Calculated properties

Formula & Functional & RPA cohesive energy [eV/atom] & lab value \\
\hline
osbornite (titanium mononitride) & the RPA on formation and cohesion (on r2SCAN's orbitals) & 6.45 & cohesive energy 6.63 eV per atom (cubic, atomization energy from thermochemical data at 298 K) \\